{"formula": "AsPbSbZn", "sg": "Cc", "xc": "r2SCAN+rVV10", "ΔHf [eV/atom]": 0.0}
{"formula": "AlCGaNY6", "sg": "F-43m", "xc": "HSE06", "cell volume per atom [Å3/atom]": 22}
{"formula": "Zr2Ta2CN", "sg": "P2/m", "xc": "r2SCAN+D3(BJ)", "ΘD (elastic) [K]": 434.0}
{"formula": "MoNb2Zn", "sg": "P4/mmm", "xc": "r2SCAN-L", "ΔHf [eV/atom]": -0.1}
{"formula": "Hg2S3Te2Zn3", "sg": "R3m", "xc": "LDA", "cell volume per atom [Å3/atom]": 24}
{"formula": "Hf6N2O", "sg": "P-31m", "case": "at 7.5 GPa", "xc": "MACE-MPA-0 (machine-learned potential)", "cell volume per atom [Å3/atom]": 15}
{"formula": "CdN2", "sg": "P6/mmm", "xc": "PBEsol", "density of electronic states g(E) within roughly 0.2 eV on either side of the Fermi level [states/eV per atom]": 0.249, "average band velocity magnitude at EF [10⁵ m/s]": 3.782}
{"formula": "I6RbSr2Tl", "sg": "R3", "xc": "HSE06", "highest Gamma-point phonon wavenumber of the calculated cell [1/cm]": 115.4}
{"formula": "Al3InPSb3", "sg": "R3m", "case": "-2% uniaxial strain parallel to [11-20]", "xc": "PBEsol", "remark": "without LO-TO splitting", "top zone-centre optical mode [1/cm]": 418}
{"formula": "Ga2S4Zn", "sg": "C2/m", "case": "at the lattice parameters of NiGa2S4", "xc": "rVV10", "average nearest-neighbour interatomic distance [Å]": 2.294, "average nearest-neighbor distance at the 6-coordinate Zn site [Å]": 2.491}
{"formula": "CsH2Rb", "sg": "R3m", "xc": "HSE06", "remark": "without LO-TO splitting", "top zone-centre optical mode [1/cm]": 728}
{"formula": "Au4BrClCs6", "sg": "I4/mmm", "xc": "PBEsol", "ΔHf [eV/atom]": -0.8}